Calculated properties

anti-Ruddlesden-Popper Ca<sub>4</sub>Sb<sub>2</sub>O (I4/mmm, #139) by r2SCAN+rVV10 -> vibrational contribution to the free energy at 50 K 32 meV/atom, vibrational contribution to the free energy at 100 K 28 meV/atom, vibrational contribution to the free energy at 200 K 9 meV/atom, vibrational contribution to the free energy at 298 K -21 meV/atom, vibrational contribution to the free energy at 600 K -155 meV/atom, vibrational contribution to the free energy at 1000 K -391 meV/atom